DFT (PBEsol) predicts that monoclinic RhRb₃ClF₅ (space group Cm) has a calculated band gap of 1.9 eV.